First-principles data

compound, symmetry, case, theory, result
Ru, -, "(10-10) plane strained biaxially by -2.4%, remaining dimensions unchanged", PBE, lowest optical phonon frequency at Γ (imaginary shown as negative) 210.7 cm-1
In3NPAs, P3m1, -, PBE, mean atomic volume 24.0 Å^3/atom
indium gallium antimonide (In5GaSb6), C2/m, +3.6% [010]/[001] shear strain, r2SCAN, N(E) within ~0.4 eV of E_F 0.509 states/eV per atom; E_strained − E_unstrained 1.472 meV per atom; shear stress 0.427 GPa
Na-Bi compound Na3Bi2, C2/c, -, PBE, mean atomic volume 31.4 Å^3/atom
Bi4AsO4I, C2/m, +0.75% strain applied along the [100] axis, SevenNet-l3i5 (machine-learned potential), mean atomic volume 21.1 Å^3/atom
MgHfAgTl, F-43m, -, PET-OMat-S (machine-learned potential), lowest optical phonon frequency at Γ (imaginary shown as negative) 84.95 cm-1
ordered ZnSe0.5Te0.5, P3m1, -, LDA, harmonic average of the effective mass of holes over crystal directions 0.205 m0; arithmetic mean of the Voigt and Reuss shear moduli 23.50 GPa; Hill-averaged Young's modulus 62.07 GPa; elastic stiffness c11 90.31 GPa; elastic stiffness c12 44.40 GPa
FeCoC2O6, R-3, -, LDA, net magnetization 0.70 μB per atom